clean (0001)-oriented α-Al2O3 surface, F atom (bonded to B, and to Al of the surface) of intact adsorbed BF3, adsorbate coverage of 0.73 per nm²; PBEsol ΔSCF on r2SCAN+rVV10 geometries (remark: its lab check passed, but had no case like this; partly dissociated, with a bond stretched by over 18%); F 1s binding energy (referenced to the vacuum level of the adsorbate-free surface, calibrated to one measured line) 691.95 eV
the gas-phase dissociative ionization e⁻ + AlMe2(OSiMe3) → AlMe(OSiMe3)⁺ (rearranged) + CH3 + 2 e⁻; B2GP-PLYP-D3(BJ)//ωB97X-D3(BJ) (remark: not checked against measurements); 0 K thermochemical threshold energy 9.66 eV
[Fe(NH2OH)2(H2O)4]³⁺ dissolved in water, octahedral, sextet, ligand bound by 2 O on N, protonated at amine N ×2; ligand, in any protonation state: hydroxylamine; ωB97M-V/SMD//B3LYP-D4 with no outer waters; lowest Wiberg bond order from Fe to the ligand's O on N 0.44; highest Wiberg bond order from Fe to the ligand's O on N 0.48; lowest Fe–O(H2O) WBI 0.18; max. WBI(Fe–OH2) 0.22
Pbcn-phase Hf0.5Zr0.5O2 with Lu and Nb substituting 12.5% and 12.5% of the cations, respectively, σ = 0, single SQS configuration, Hf12Zr12Lu4Nb4O64; r2SCAN+rVV10 (remark: not checked against measurements); relative energy (polar Pca2_1 phase = 0) 68.3 meV per formula unit
amorphous InGaZnO4 cooled from the melt at 270 K/ps, O atom (bonded to 1 In and 3 Zn at 1.89 to 2.17 Å) (the lower in coupling of 2 such), quenched sample no. 8, free of defects; LAK on r2SCAN geometries (remark: such values missed their lab check; a learned potential made the glass); ¹⁷O quadrupolar coupling constant C_Q 2.47 MHz
amorphous In-Ga-Zn oxide (In:Ga:Zn = 4:2:3), O atom (bonded to 2 In, 1 Ga and 1 Zn; to 2 In and 1 Ga without the defect; 3.46 Å from the defect) at an O vacancy holding one H (charge -1; as H on metal; the missing O was bonded to 2 In and 2 Zn; nearest metals In at 2.1 Å, Zn at 2.2 Å, Zn at 2.3 Å, In at 2.4 Å and In at 2.8 Å); r2SCAN (remark: such values missed their lab check; a learned potential made the glass; it may ionize in a larger cell; metals trap two of the electrons, and in HSE06 such forms are almost never as stable as charge +1); ¹⁷O quadrupolar coupling constant C_Q -2.40 MHz; EFG asymmetry parameter η 0.50
the gas-phase dissociative ionization e⁻ + SiMe2(NHtBu) → SiMe(NHtBu) + CH3⁺ + 2 e⁻; B2GP-PLYP-D3(BJ)//ωB97X-D3(BJ) (remark: not checked against measurements); 0 K thermochemical threshold energy 11.77 eV
WC (space group P-6m2, No. 187), unsupported (0001) film with a thickness of 2.98 nm, made, 21-atomic-layer slab with two W-terminated surfaces; r2SCAN; N(EF) 0.158 states/(eV atom)
H_i defect in amorphous In-Ga-Zn oxide, cation ratio In:Ga:Zn = 2:1:1, number of atoms: 171, sample index: 8; HSE06 (remark: a learned potential made the glass; the activation energy is too high, to judge by measurements); long-range migration enthalpy Em from the ground-state site, q = +1 1.57 eV
zincblende SiC, arsenic interstitial defect (As_i), Δμi = 0 for all elements, relative to the elemental phases; r2SCAN with HSE06 band edges (remark: a lower state may be missing; the guest may have taken a host atom's site; not checked against measurements); defect formation energy E^f for a mid-gap Fermi level 8.52 eV; energetically most favorable charge state, Fermi level halfway between VBM and CBM 2 e
amorphous SiO2 film surface with an areal OH density of 4.1/nm², reaction OH* + BuNH2 → C4H10N* + H2O (BuNH2 = butylamine), 1.45 nm² supercell, gas pressure 10 Pa; transition-state theory on rev-vdW-DF2//r2SCAN+rVV10 (remark: this method missed its lab check on sticking probabilities; a lower path may exist; one patch of a glass that a learned potential made; the slab has a lower form); log10(net TOF / s⁻¹) at 150 °C, without competing reactions -6.7; log10(net TOF / s⁻¹) at 250 °C, without competing reactions -5.0; log10(net TOF / s⁻¹) at 350 °C, without competing reactions -4.5; log10(net TOF / s⁻¹) at 450 °C, without competing reactions -4.0
clean ruthenium (0001) surface, ordered monolayer of the thiol C12H10S (R-SH → RS* + ½ H2, R = biphenyl-4-yl), grafting density 3.97 molecules/nm², 2 per simulation cell; rev-vdW-DF2 (remark: this kind of calculation missed its lab check; such tilts were far too large); average inclination of the tails to the substrate normal 24 deg